formula, symmetry, method, ΔHf [eV per atom]
LuScInF7, Amm2, r²SCAN+SOC, -3.79